compound; system; method; remark; ¹⁷O a_iso [MHz]; smallest-magnitude principal component of the oxygen-17 hyperfine interaction [MHz]; principal value of A(¹⁷O) with the second-largest magnitude [MHz]; ¹⁷O hyperfine principal value (largest in magnitude) [MHz]
amorphous ternary oxide containing gallium and zinc in a mole ratio of 5 to 1; "O atom (neighbours Ga at 1.84 Å (which has 4 O), Ga at 1.87 Å (5 O), Ga at 1.94 Å (3 O); 2.93 Å from the defect) at an O vacancy (charge +1; the missing O was bonded to 3 Ga; nearest metals Ga at 1.6 Å, Ga at 2.0 Å, Ga at 2.1 Å, Zn at 3.1 Å and Ga at 3.1 Å)"; r2SCAN; "not checked against measurements; a learned potential made the glass; this form is never the stable one in HSE06"; -82.0; -73.0; -73.0; -99.0